amorphous phase of In-Ga-Zn-O with 1:1:4 cation stoichiometry, Zn atom (neighbours O at 1.95, 1.96 and 1.98 Å; nearest metal Zn at 2.72 Å; 1.78 Å from the defect) with the most spin in its sphere at an O vacancy (charge +1; the missing O was bonded to 4 Zn; nearest metals Zn at 1.8 Å, Zn at 2.1 Å, Zn at 3.1 Å, Zn at 3.2 Å and In at 3.4 Å); LAK on r2SCAN geometries (remark: not checked against measurements; a learned potential made the glass; it may ionize in a larger cell; the isotropic part lacks core polarization; this form is never the stable one in HSE06); A_iso(⁶⁷Zn): 275 MHz; principal ⁶⁷Zn hyperfine coupling constant of smallest magnitude: 264 MHz; ⁶⁷Zn hyperfine coupling Ayy (intermediate-magnitude principal value): 268 MHz; ⁶⁷Zn hyperfine principal value (largest in magnitude): 294 MHz